DFT results

rev-vdW-DF2//r2SCAN+rVV10 predicts that the reaction Cu(dmap)2 → Cu(dmap)* + dmap* (Cu(dmap)2 = bis(1-dimethylamino-2-propoxo)copper) on bare (0001) face of ruthenium (1.57 nm² cell) (remark: r2SCAN+rVV10 missed its lab check on barriers; a higher saddle may lie on the way) has a transition-state energy relative to the separated reactants of -2.88 eV.

optB88-vdW//r2SCAN+rVV10 gives the reaction HfCp(OMe)3 → C8H13HfO3* + H* (by C-H scission; HfCp(OMe)3 = (cyclopentadienyl)trimethoxohafnium) at a full inhibitor layer of aniline (bound by aniline → C6H6N* + ½ H2; 2.7 per nm²) on bare W(110) (1.48 nm² cell) (remark: not checked against measurements) a transition-state energy relative to the separated reactants of 0.35 eV, a reaction barrier from the adsorbed state of 1.38 eV, an inhibitor-induced shift in transition-state energy (inhibited minus uninhibited surface, each at its best site) of 2.78 eV and a ΔE_rxn (separated reactants → adsorbed products) of -0.96 eV.

rev-vdW-DF2//r2SCAN+rVV10 predicts that the reaction Co(CO)3(NO) → Co(CO)3* + NO* on TiN(100) (clean surface) (1.16 nm² cell) (remark: r2SCAN+rVV10 missed its lab check on barriers; the saddle may be that of another motion) has a transition-state energy relative to the separated reactants of -0.74 eV.

optB88-vdW//r2SCAN+rVV10 predicts that the reaction O-H* + Ru(tmm)(CO)3 → O-Ru(CO)3(tmm·H)* (Ru(tmm)(CO)3 = tricarbonyl(trimethylenemethane)ruthenium) at a full inhibitor layer of phenylphosphonic acid (bound by PhPO3H2 + OH* → PC6H6O3* + H2O; 3.4 per nm²) on amorphous SiO2 surface with an OH density of 4.1 nm⁻² (1.45 nm² cell) (remark: not checked against measurements; a surface atom is drawn up, over an unknown barrier; from a constrained structure, not a true saddle; one patch of a glass that a learned potential made; the slab has a lower form) has a transition-state energy relative to the separated reactants of 4.12 eV, a reaction barrier from the adsorbed state of 4.87 eV and an inhibitor-induced shift in transition-state energy (inhibited minus uninhibited surface, each at its best site) of 4.22 eV.

HSE06-D3(BJ)//r2SCAN+rVV10 gives the reaction O-H* + Hf(NMe2)4 → O-Hf(NMe2)3* + HNMe2 (Hf(NMe2)4 = tetrakis(dimethylamido)hafnium) at a full inhibitor layer of ethanol (bound by EtOH + OH* → C2H5O* + H2O; 5.7 per nm²), less one molecule per cell, on wurtzite CoO(0001) with 5.7 bridging OH per nm² (a model of cobalt's native oxide) (1.40 nm² cell) (remark: not checked against measurements) a transition-state energy relative to the separated reactants of 1.00 eV, a reaction barrier from the adsorbed state of 1.72 eV, a ΔE_rxn (separated reactants → adsorbed products) of 0.07 eV and an overall reaction energy, separated reactants to separated products of -0.10 eV.

RPBE//r2SCAN+rVV10 gives the reaction C4H11O3Si* + H2 → Si(nBu)(OH)3 + H* at a full inhibitor layer of butyltrihydroxysilane (bound by Si(nBu)(OH)3 → SiC4H11O3* + ½ H2; 5.4 per nm²) on bare Cu(111) (1.48 nm² cell) (remark: r2SCAN+rVV10 missed its lab check on layers' densities and losses; the reference surface relaxed to a lower form; the saddle may be that of another motion; the top comes before the co-reactant splits) a transition-state energy relative to the separated reactants of 1.80 eV and a maximum activation energy from any minimum along the reaction path of 1.44 eV.

optB88-vdW//r2SCAN+rVV10 predicts that the reaction Ta(NMe2)5 → Ta(NMe2)4* + NMe2* (Ta(NMe2)5 = pentakis(dimethylamido)tantalum) at a full inhibitor layer of bis(dimethylamino)dimethylsilane (bound by SiMe2(NMe2)2 → SiC4H12N* + C2H6N*; 1.3 per nm²) on bare cubic TaN(100), distorted (1.54 nm² cell) (remark: not checked against measurements; from a constrained structure, not a true saddle; its electronic state is in doubt; the ideal slab's distortion is peculiar to this cell) has a transition-state energy relative to the separated reactants of 0.48 eV, a reaction barrier from the adsorbed state of 1.57 eV and an inhibitor-induced shift in transition-state energy (inhibited minus uninhibited surface, each at its best site) of 2.82 eV.

optB88-vdW//r2SCAN+rVV10 predicts that the reaction O-H* + HfCp(NMe2)3 → O-Hf(C5H5)(NMe2)2* + HNMe2 (HfCp(NMe2)3 = (cyclopentadienyl)tris(dimethylamido)hafnium) at a full inhibitor layer of 1,2,4-triazole (bound by triazole + OH* → C2H2N3* + H2O; 4.2 per nm²), less one molecule per cell, on amorphous HfO2 with 6.7 OH per nm² (1.19 nm² cell) (remark: not checked against measurements; a surface atom is drawn up, over an unknown barrier; from a constrained structure, not a true saddle; one patch of a glass that a learned potential made; the top may be a constrained point on the way into the layer) has a transition-state energy relative to the separated reactants of 0.02 eV and an inhibitor-induced shift in transition-state energy (inhibited minus uninhibited surface, each at its best site) of 1.76 eV.

optB88-vdW//r2SCAN+rVV10 gives the reaction MoF6 → MoF4* + F* + F* at a full inhibitor layer of (dimethylamino)trimethylsilane (bound by SiMe3(NMe2) → SiC5H14N* + ½ H2; 2.0 per nm²) on bare Mo(110) (1.54 nm² cell) (remark: not checked against measurements; other bonds change too; the inhibitors move aside, over an unknown barrier) a transition-state energy relative to the separated reactants of -3.11 eV and a ΔE_rxn (separated reactants → adsorbed products) of -3.80 eV.

optB88-vdW//r2SCAN+rVV10 gives the reaction MoO2Cl2 → MoO2Cl* + Cl* at a full inhibitor layer of aniline (bound by aniline + OH* → C6H6N* + H2O; 3.3 per nm²), less one molecule per cell, on hydroxylated hexagonal La2O3(0001), with 10.0 OH per nm² (1.20 nm² cell) (remark: not checked against measurements; from a constrained structure, not a true saddle; the slab has a lower form; the surface has many forms, and lower ones may exist) a transition-state energy relative to the separated reactants of -1.30 eV, a reaction barrier from the adsorbed state of 0.34 eV and an inhibitor-induced shift in transition-state energy (inhibited minus uninhibited surface, each at its best site) of 1.53 eV.

rev-vdW-DF2//r2SCAN+rVV10 gives the reaction O-[C10H23Si]* + MoO2Cl2 → O-MoOCl2(O[C10H23Si])* at a full inhibitor layer of (dimethylamino)dimethyl(octyl)silane (bound by SiMe2(nOct)(NMe2) + H* → SiC10H23* + C2H7N; 2.7 per nm²) on amorphous Al2O3 surface with an OH density of 7.2 nm⁻² (1.11 nm² cell) (remark: not checked against measurements; an unconfirmed saddle; one patch of a glass that a learned potential made; the slab has a lower form) a transition-state energy relative to the separated reactants of 0.85 eV and a reaction barrier from the adsorbed state of 1.43 eV.

optB88-vdW//r2SCAN+rVV10 predicts that the reaction MoCl5 → MoCl4* + Cl* at a full inhibitor layer of (dimethylamino)trimethylsilane (bound by SiMe3(NMe2) + H* → SiC3H9* + C2H7N; 2.7 per nm²) on native oxide of molybdenum, modeled as amorphous MoO3 with 4.1 OH per nm² (1.46 nm² cell) (remark: not checked against measurements; from a constrained structure, not a true saddle; may be too low, as electrons probably enter the slab's coarsely sampled conduction band; one patch of a glass that a learned potential made) has a transition-state energy relative to the separated reactants of 0.18 eV, a reaction barrier from the adsorbed state of 1.04 eV and an inhibitor-induced shift in transition-state energy (inhibited minus uninhibited surface, each at its best site) of 1.06 eV.

optB88-vdW//r2SCAN+rVV10 gives the reaction [C4H9S]* + HfCl4 → Cl* + [C4H9S]HfCl3 at a full inhibitor layer of butanethiol (bound by BuSH + OH* → C4H9S* + H2O; 3.8 per nm²), less one molecule per cell, on disordered RuO2 layer on Ru(0001), with 3.8 OH per nm² (a model of ruthenium's native oxide) (1.57 nm² cell) (remark: not checked against measurements; from a constrained structure, not a true saddle; its electronic state is in doubt; one patch of a glass that a learned potential made; the reference layer relaxed to a lower form) a transition-state energy relative to the separated reactants of -1.09 eV and a reaction barrier from the adsorbed state of 0.49 eV.

optB88-vdW//r2SCAN+rVV10 predicts that the reaction Ru(acac)3 → Ru(acac)2* + acac* (Ru(acac)3 = tris(acetylacetonato)ruthenium) on bare (111) face of platinum (1.67 nm² cell) (remark: r2SCAN+rVV10 missed its lab check on barriers; a higher saddle may lie on the way; its electronic state is in doubt; the saddle may be that of another motion) has a transition-state energy relative to the separated reactants of -1.46 eV.

optB88-vdW//r2SCAN+rVV10 gives the reaction [C6H5N]H* + Ru(EtCp)2 → [C6H5N]Ru(EtCp)* + EtCpH (Ru(EtCp)2 = bis(ethylcyclopentadienyl)ruthenium) at a full inhibitor layer of aniline (bound by aniline + OH* → C6H6N* + H2O; 4.9 per nm²), less one molecule per cell, on hydroxylated (0001) face of hexagonal wurtzite ZnO with OH in bridging positions at 5.6 groups per nm² (1.44 nm² cell) (remark: not checked against measurements; from a constrained structure, not a true saddle; the polar slab has an unscreened field) a transition-state energy relative to the separated reactants of 5.42 eV and a reaction barrier from the adsorbed state of 6.32 eV.

optB88-vdW//r2SCAN+rVV10 gives the reaction N-H* + MoCl5 → N-MoCl4* + HCl at a full inhibitor layer of phenol (bound by phenol → C6H5O* + H*; 1.7 per nm²) on a-Si3N4 slab terminated by NH2 (4.3 nm⁻²) and NH (4.3 nm⁻²) (1.16 nm² cell) (remark: not checked against measurements; its edge-sharing tetrahedra may be unusually reactive; one patch of a glass that a learned potential made; the slab has a lower form) a transition-state energy relative to the separated reactants of -0.68 eV, a reaction barrier from the adsorbed state of 1.01 eV, an inhibitor-induced shift in transition-state energy (inhibited minus uninhibited surface, each at its best site) of 0.34 eV, a ΔE_rxn (separated reactants → adsorbed products) of -1.15 eV and an overall reaction energy, separated reactants to separated products of -0.64 eV.

rev-vdW-DF2//r2SCAN+rVV10 predicts that the reaction O-H* + Hf(NMe2)4 → O-Hf(NMe2)3* + HNMe2 (Hf(NMe2)4 = tetrakis(dimethylamido)hafnium) at a full inhibitor layer of (dimethylamino)trimethylsilane (bound by SiMe3(NMe2) + H* → SiC3H9* + C2H7N; 2.5 per nm²), less one molecule per cell, on amorphous Si2N2O with 1.7 NH2, 3.4 OH and 3.4 NH per nm² (1.18 nm² cell) (remark: not checked against measurements; its edge-sharing tetrahedra may be unusually reactive; one patch of a glass that a learned potential made; the slab has a lower form) has a transition-state energy relative to the separated reactants of 0.02 eV, a reaction barrier from the adsorbed state of 0.77 eV, an inhibitor-induced shift in transition-state energy (inhibited minus uninhibited surface, each at its best site) of 1.16 eV, a ΔE_rxn (separated reactants → adsorbed products) of -0.96 eV and an overall reaction energy, separated reactants to separated products of -0.43 eV.